A F–Y defect pair (F_O–Y_Hf) in monoclinic HfO2 (charge -1, spin 1/2, on the O site with 3 Hf at a mean 2.08 Å, about C1 symmetry, nucleus: Hf with 7 O at 2.04 to 2.24 Å, 3.53 Å from the atom with the most spin) was studied in DD-PBE0 on HSE06 geometries (remark: hardly checked against measurements for such a metal; the orbital term is left out, and may be large; the isotropic part lacks core polarization), where its isotropic hyperfine coupling constant of ¹⁷⁷Hf equals 12.4 MHz and its ¹⁷⁷Hf anisotropic hyperfine parameter b (A∥ = a + 2b) equals -0.35 MHz.